First-principles data

mBEEF gives the (10-11) surface plane of La4InGa2 (#166) (4.5 Å thick layer) a DOS within ~0.2 eV of EF of 1.253 states/eV per atom.

r²SCAN+SOC predicts that the (11-20) surface plane of SrIr2CuGa4 (#166) (10.6 Å thick layer) has a DOS within ~0.2 eV of EF of 0.450 states/eV per atom.

r²SCAN+rVV10 gives Sc4ZnC2Bi (#187) a DOS within ~0.2 eV of EF of 0.554 states/eV per atom.

HSE gives the (100) surface plane of Ti2RuSi2 (#127) (6.1 Å thick layer) a DOS within ~0.2 eV of EF of 0.530 states/eV per atom.

HSE12s gives Ag9Cu (#47) a DOS within ~0.2 eV of EF of 0.233 states/eV per atom.

HISS+SOC predicts that TaW3 (#71) has a DOS within ~0.2 eV of EF of 0.229 states/eV per atom and a Fermi velocity averaged over the Fermi surface of 8.906 10⁵ m/s.

r²SCAN predicts that a film, in (110) orientation, of Zr2Al3 (slab thickness ca. 9 Å, Miller indices {210} referred to the underlying cubic lattice) has a DOS within ~0.2 eV of EF of 0.688 states/eV per atom.

optPBE-vdW gives the (100) surface plane of CsNaSb (#139) (10.9 Å thick layer) a DOS within ~0.2 eV of EF of 0.739 states/eV per atom.